Simulation summary

Formula	Case	Functional	Remark	Frozen-sheet imaginary wave number ν̃‡ along the reaction coordinate [cm-1]
one HF molecule on free-standing monolayer h-BN with a four-atom pore (one N and its three nearest neighbours) whose 6 edge atoms are each terminated by one H	at the transition state for passing through	r²SCAN+rVV10	within the noise	42